{"compound": "Cl6Ge2Pb", "space_group": "C2/m", "method": "r2SCAN meta-GGA", "formation energy [eV per atom]": -1.0}
{"compound": "ScRuGa5", "space_group": "P4/mmm", "method": "PET-OMat-S (machine-learned potential)", "formation energy [eV per atom]": -0.4}